First-principles data

Sr$_4$IrO$_6$ (R$\bar{3}$c) was studied in DFT (r2SCAN), where its elongation of the Wulff polyhedron equals 1.5, its flatness of the equilibrium crystal shape equals 1, its relative area of the most exposed facet family in the Wulff construction equals 50 %, its area-averaged γ of the equilibrium crystal shape (ECS) equals 1.051 J/m2, its formation energy of a 5 nm nanoparticle equals -2.376 eV/atom and its sphericity of the Wulff shape equals 0.93.